1. a-GaZnO (Ga:Zn = 5:1), O atom (neighbours Ga at 1.86 Å (which has 5 O), Zn at 1.96 Å (5 O), Zn at 1.97 Å (4 O), Ga at 2.14 Å (5 O)), defect-free quenched configuration #1, spectral broadening 1 eV, measured ZnO peak used as the energy calibration standard: LAK with a full core hole on r2SCAN geometries (remark: such values missed their lab check; a learned potential made the glass) E_onset (O K-edge, σ = 0.25 Mb) 532.56 eV, spectral centroid Ec of the oxygen K-edge absorption in the range 528 to 548 eV 539.37 eV, energy of the 1st of 3 peaks in the oxygen K-edge X-ray absorption spectrum 534.6 eV, O K-edge NEXAFS peak energy (2nd peak out of 3) 539.4 eV, hν at O K-edge XAS peak 3 of 3 541.5 eV
2. low-density a-InGaZnO4 model with ρ = 4.75 g·cm⁻³, O atom (neighbours Ga at 1.83 Å (which has 4 O), Zn at 2.03 Å (4 O), In at 2.17 Å (5 O)), defect-free quenched configuration #7, spectral broadening 1 eV, measured ZnO peak used as the energy calibration standard: r2SCAN with a full core hole (remark: such values missed their lab check; a learned potential made the glass) E_onset (O K-edge, σ = 0.25 Mb) 531.79 eV, spectral centroid Ec of the oxygen K-edge absorption in the range 528 to 548 eV 538.47 eV, O K-edge NEXAFS peak energy (sole peak) 533.8 eV
3. amorphous Ga-Zn oxide (Ga:Zn = 1:2), O atom (neighbours Ga at 1.83 Å (which has 4 O), Ga at 1.87 Å (4 O), Zn at 2.03 Å (4 O)), defect-free, quenched sample 6, 1 eV broadening, energy scale calibrated to ZnO's measured peak: r2SCAN with a full core hole (remark: such values missed their lab check; a learned potential made the glass) E_onset (O K-edge, σ = 0.25 Mb) 532.61 eV, spectral centroid Ec of the oxygen K-edge absorption in the range 528 to 548 eV 538.45 eV, energy of the 1st of 3 peaks in the oxygen K-edge X-ray absorption spectrum 535.0 eV, O K-edge NEXAFS peak energy (2nd peak out of 3) 538.6 eV, hν at O K-edge XAS peak 3 of 3 544.1 eV
4. a-InGaZnO (In:Ga:Zn = 2:3:1), mean spectrum of 8 random O atoms, defect-free quenched configuration #7, spectral broadening 1 eV, measured ZnO peak used as the energy calibration standard: r2SCAN with half a core hole (remark: such values missed their lab check; a learned potential made the glass) E_onset (O K-edge, σ = 0.25 Mb) 532.06 eV, spectral centroid Ec of the oxygen K-edge absorption in the range 528 to 548 eV 538.79 eV, energy of the 1st of 2 peaks in the oxygen K-edge X-ray absorption spectrum 534.4 eV, O K-edge NEXAFS peak energy (2nd peak out of 2) 537.2 eV